Simulation summary

wurtzite GaN, Mg–Li complex (Mg_Ga–Li_Ga), charge -1, spin 1, about Cs symmetry, nucleus: Li with 4 N at 1.93 to 2.27 Å, part of the defect, 2.19 Å from the atom with the most spin; r2SCAN on HSE06 geometries; isotropic hyperfine constant a(⁷Li) -7.41 MHz; lithium-7 axial hyperfine parameter (A∥ − a_iso)/2 -1.49 MHz; ⁷Li quadrupole coupling constant (QCC) 0.35 MHz; atomic spin population (Voronoi partitioning) 0.055 electrons
monoclinic HfO2 in P21/c, La on Hf's site next to interstitial Li, charge +1, spin 1/2, about C1 symmetry, nucleus: Li with 4 O at 1.83 to 2.02 Å and 3 Hf at 2.58 to 2.75 Å, part of the defect, 2.8 Å from the atom with the most spin; DD-PBE0 on HSE06 geometries; isotropic hyperfine constant a(⁷Li) -1.48 MHz; lithium-7 axial hyperfine parameter (A∥ − a_iso)/2 1.46 MHz; ⁷Li quadrupole coupling constant (QCC) -0.24 MHz; atomic spin population (Voronoi partitioning) -0.004 electrons
α-quartz SiO2 in P3221, Ga on Si's site next to interstitial Li, charge -1, spin 1/2, about C1 symmetry, nucleus: Li with 4 O at 1.80 to 2.05 Å and 1 Si at 2.63 Å, part of the defect, 2.74 Å from the atom with the most spin; HSE06 (remark: this charge is never the stable one); isotropic hyperfine constant a(⁷Li) 1.70 MHz; lithium-7 axial hyperfine parameter (A∥ − a_iso)/2 0.89 MHz; ⁷Li quadrupole coupling constant (QCC) -0.21 MHz; EFG asymmetry parameter η 0.53; atomic spin population (Voronoi partitioning) 0.004 electrons